First-principles data

CsMgScSe3 in Cmcm was studied in HSE06 under pressure (with r2SCAN+rVV10's cells and pressures), where its HSE06 volume deformation potential of the minimum direct band gap equals 1.00 eV.

Ba2MgCl6 in Fm-3m, #225 was studied in r2SCAN0, where its theoretical VBM–CBM gap equals 6.60 eV.

Within rev-vdW-DF2, AcIBr2 in P2_1/m, #11 is found to have a formation energy per atom of -1.98 eV/atom.

KGeCl3 in P2_13, #198 was studied in DFT-HSE06, where its theoretical minimum direct band gap equals 4.71 eV.

Fe9Si3O16 in Pm was studied in r2SCAN+U, where its theoretical VBM–CBM gap equals 0.71 eV.

Within DFT-r2SCAN, CoScN2 in R-3m, #166 is found to have a formation energy per atom of -1.00 eV/atom.

Ni6As in P6_3/m, #176 was studied in DFT-PBE, where its volume per atom equals 11.2 Å³ per atom.

Within DFT-PBE, NbBeBO in Cm is found to have a magnetization M of 0.00 μ_B/atom.

Within the RPA on the volume (on PBEsol's orbitals), Li5ON in P6_3/mmc, #194 is found to have a V0 (RPA) of 8.45 Å³ per atom.

Within DFT-r2SCAN, K2RuSbO6 in R-3, #148 is found to have a density of 4.40 g/cm^3, an E_compound − E_competing phases of 9 meV/atom and a cohesive energy of 4.33 eV/atom.

Sn5I12 in P312, #149 was studied in r2SCAN+rVV10, where its density equals 5.03 g/cm^3, its E_compound − E_competing phases equals 23 meV/atom and its cohesive energy equals 2.51 eV/atom.

Th3NbSn2Ge3 in P6_3/mcm, #193 was studied in DFT-r2SCAN, where its density equals 9.41 g/cm^3, its E_compound − E_competing phases equals 44 meV/atom, its cohesive energy equals 5.38 eV/atom and its total DOS at the Fermi energy equals 0.28 per eV per atom.

Within r2SCAN+rVV10, Tl2SiO3 in C2/m, #12 is found to have a theoretical VBM–CBM gap of 2.47 eV.

half-Heusler HfPdSn in F-43m, #216 was studied in DFT-PBEsol, where its magnetization M equals 0.00 μ_B/atom.

Hf5Ni4Rh2As6 in P1 was studied in DFT-r2SCAN, where its formation energy per atom equals -0.84 eV/atom.

Ni2Ge in Pnma, #62 (no spin) was studied in DFT-r2SCAN, where its volume per atom equals 11.6 Å³ per atom.

Within DFT-r2SCAN, Y4Zr3O12 in P1, #1 is found to have a volume per atom of 13.2 Å³ per atom.

TlOs2VO8 in C2, #5 was studied in DFT-r2SCAN, where its maximum local magnetic moment equals 0.90 μB, its saturation magnetisation μ_0M_s equals 0.00 T and its energy gain of the FM state over the most stable alternative spin configuration equals -88.5 meV per magnetic atom.

Within r2SCAN+rVV10, Cs2CaScI6 in Imm2, #44 is found to have a volume per atom of 42.3 Å³ per atom.

ordered LuSI0.5Cl0.5 in P2/c, #13 was studied in r2SCANh, where its formation energy per atom equals -2.27 eV/atom.

Within DFT-PBE, Zr4V2O11 in C2/m, #12 is found to have a formation energy per atom of -2.99 eV/atom.

KSnI3 in Pnma, #62 was studied in DFT-HSE06, where its theoretical minimum direct band gap equals 2.85 eV and its theoretical band gap including spin-orbit coupling equals 2.53 eV.

rutile CoF2 was studied in a study of an altermagnet's splitting in HSE06 (with r2SCAN+U's k-mesh correction), where its average altermagnetic splitting ⟨ΔE⟩ from HSE06 equals 0.021 eV.

Within DFT-r2SCAN, MnFe3O8 in C2/m is found to have a maximum local magnetic moment of 3.71 μB, a saturation magnetisation μ_0M_s of 0.00 T, an abs((N_↑ − N_↓)/(N_↑ + N_↓)) at EF of 0.0 % and an energy gain of the FM state over the most stable alternative spin configuration of -75 meV per magnetic atom.

PbSn(BO3)2 in R-3c, #167 was studied in DFT-r2SCAN, where its volume per atom equals 12.1 Å³ per atom.

Within r2SCAN+U, KCr2F6 in I-4m2, #119 is found to have a volume per atom of 14.3 Å³ per atom.

Pb2OI2 in P2_1/m, #11 was studied in r2SCAN+rVV10, where its formation energy per atom equals -0.92 eV/atom.

Within r2SCAN+rVV10, RbGeBr3 in P2_12_12_1, #19 is found to have a magnetization M of 0.00 μ_B/atom.

Ra2YInO5 in P4/nmm, #129 was studied in DFT-r2SCAN, where its magnetization M equals 0.00 μ_B/atom.

Within DFT-PBE, K2NiP2 in Cmcm, #63 is found to have a formation energy per atom of -0.49 eV/atom.

SiBS4 in P1, #1 was studied in DFT-HSE06, where its theoretical minimum direct band gap equals 3.59 eV.

ScMoB4 in R-3m was studied in DFT-r2SCAN, where its magnetization M equals 0.00 μ_B/atom.